Calculated properties

When Ag3 Ba2 In1 Zn4 in P-4m2, #115 is calculated with DFT (r2SCAN), the interband part of Im ε(ω) at a photon energy of 3 eV is 5.0 and the interband part of Im ε(ω) at a photon energy of 5 eV is 4.0.
When C2H6MnO6 in P21/c, #14 is calculated with hybrid DFT (HSE06), the theoretical minimum vertical gap between the valence and conduction bands is 5.07 eV.
We ran DFT (r2SCAN) on Ag1 As4 Au3 Sr2 in P-4m2, #115 and found that its mean atoms-in-molecules (AIM) charge on Sr is 1.49 e, its mean atoms-in-molecules (AIM) charge on Ag is 0.03 e, its mean atoms-in-molecules (AIM) charge on Au is -0.56 e and its mean atoms-in-molecules (AIM) charge on As is -0.34 e.
When Cu1 O8 Rh3 Sr2 in Cm, #8 is calculated with hybrid DFT (HSE06), the theoretical bandgap energy is 0.9 eV.
We ran hybrid DFT (HSE06) on O12 Pb1 Rb2 W3 in R-3m, #166 and found that its theoretical minimum vertical gap between the valence and conduction bands is 3.92 eV, its bandgap calculated with spin–orbit coupling (SOC) is 3.66 eV and its theoretical minimum direct band gap with spin-orbit coupling is 3.84 eV.
When Mo1 S2 Se2 W1 in P-3m1, #164 is calculated with r²SCAN+rVV10, the ratio of bulk to shear moduli (K/G) is 1.42, the longitudinal sound velocity vL is 3.86 km/s, the shear wave velocity is 2.33 km/s, the average sound velocity is 2.58 km/s, the Debye temperature is 286 K and the minimal lattice thermal conductivity (k_min) is 0.66 W/m·K.
We ran DFT (r2SCAN) on Ag1 Au3 Si1 in Amm2, #38 and found that its enthalpy of formation is 0.1 eV atom⁻¹.
When Cl7 Cs2 K1 Mn2 in I4/mmm, #139 is calculated with hybrid DFT (HSE06), the highest Mn on-site moment magnitude within atom-centered spheres is 4.46 Bohr magnetons.
When Ag6 Br12 Rh1 in R-3, #148 is calculated with r²SCAN+rVV10, the enthalpy of formation is -0.4 eV atom⁻¹.
We ran r²SCAN+rVV10 on C12H12CuN2O7S in P-1, #2 and found that its magnetic moment per atom is 0.0 μ_B/atom.
We ran r²SCAN+rVV10 on K1 Rb1 Te5 in Cm, #8 and found that its theoretical minimum direct band gap with spin-orbit coupling is 0.53 eV.
When C12H9NO4 in P-1 is calculated with r²SCAN+rVV10, the electron band mass is 8.60 m₀.